Compound & Case & Functional & Remark & log10 of the uptake rate on TiN(100) over that on SiO$_{2}$ at 150 °C \\
\hline
bare TiN(100) versus amorphous SiO2 with 4.1 OH per nm² & initial uptake of (1-ethyl-1,4-cyclohexadiene)(ethylbenzene)ruthenium after the inhibitor acetic acid (100 Pa; a full layer wherever it stays), precursor at 10 Pa & transition-state theory on rev-vdW-DF2//r2SCAN+rVV10 (no better than guessing on published processes) & this method missed its lab check on sticking probabilities; first steps on ideal surfaces, not a film's selectivity; one patch of a glass that a learned potential made; the reference surface relaxed to a lower form; the slab has a lower form; this approach missed its lab check on selectivity; uptake on SiO2 is rough; uptake on TiN(100) may be too low & -36.4 \\